Calculated properties

With DFT-r2SCAN, we obtain for C2PTi4 (Cmcm, No. 63) a unscreened plasma energy of free electrons of 2.73 eV, a least unscreened plasma energy over polarisations of 2.26 eV, a lowest plasmon of 20.59 eV, a sunlight absorbed by an opaque piece of 48 %, a daylight through a 10 nm film of 29 % and a width of hyperbolic range of 0.00 eV.

Calculations on beta-AgMgSb (P4/nmm, No. 129) with DFT-r2SCAN yield a states at the Fermi level of 0.098 per eV per atom.

With DFT-HSE06, we obtain for NaGdSe2 (R-3m) a calculated band gap of 2.64 eV.

Calculations on F5PdTl2 (P4/mmm, No. 123) with DFT-r2SCAN yield a hole mass (along c) of 0.18 m_e.

Calculations on IrMn6Ru (P4/m, No. 83) with DFT-r2SCAN yield a unscreened plasma energy of free electrons of 3.47 eV, a least unscreened plasma energy over polarisations of 3.38 eV, a lowest plasmon of 10.76 eV, a sunlight absorbed by an opaque piece of 41 %, a daylight through a 10 nm film of 16 % and a width of hyperbolic range of 0.00 eV.

Calculations on Cl8Li5Sc (Cmmm, No. 65) with DFT-r2SCAN yield a nearest neighbours (Li–Cl) of 2.48 Å and a nearest neighbours (Sc–Cl) of 2.48 Å.

With DFT-r2SCAN, we obtain for Ba3Ga4Zn2 (C2/m, No. 12) an elastic constant (C11) of 63.1 GPa, an elastic constant (C12) of 20.8 GPa, an elastic constant (C13) of 26.0 GPa, an elastic constant (C22) of 81.7 GPa, an elastic constant (C23) of 14.8 GPa and an elastic constant (C33) of 74.6 GPa.

Calculations on Lu2MnO2Se2 (P-4m2, No. 115) with DFT-r2SCAN yield a mean electron mass of 1.70 m_e.

Calculations on B6OsY2 (Pbam, No. 55) with DFT-r2SCAN yield a mean interband ε2 from 800 to 2500 nm of 11.

With r²SCAN+rVV10, we obtain for GdGeOP (R-3m, No. 166) a net moment of 0.00 μB/atom.

With DFT-HSE06, we obtain for C16H14N2OS (P21, No. 4) a calculated least direct gap of 2.65 eV and a calculated band gap with spin-orbit coupling of 2.65 eV.

With DFT-r2SCAN, we obtain for Sc2Zn2Al (P4/mbm) a field gradient Vzz (Sc) of -3.47 ×10²¹ V/m², a field gradient's asymmetry (Sc) of 0.14, a quadrupole coupling size (Sc) of 18.4 MHz, a highest NQR line (Sc) of 3.94 MHz, a field gradient Vzz (Zn) of -3.52 ×10²¹ V/m² and a field gradient's asymmetry (Zn) of 0.73.